- Si(100)-(2×1)-H phase with all dimers doubly occupied as H–Si–Si–H, band of the bend of SiH bonded to three Si (6 modes per cell) at the reacting site after the step Si-H* + SiCl4 → Si-SiCl3* + HCl, in-plane cell area of 1.2 nm²: r2SCAN+rVV10 (remark: the product may have lower forms) harmonic wavenumber (intensity-weighted mean) 620 cm-1, harmonic wavenumber with D in place of H 457 cm-1
- amorphous SiO2 with 4.1 OH per nm², band of the bend of CH bonded to two C (the 5th highest in wavenumber of 6 such; one mode per cell) at the reacting site after the step O-H* + SiPh(OMe)3 → O-SiPh(OMe)2* + MeOH, 1.5 nm² cell: rev-vdW-DF2 (remark: such values missed their lab check in r2SCAN+rVV10; one small patch, and a learned potential made the glass; the product may have lower forms) harmonic wavenumber 914 cm-1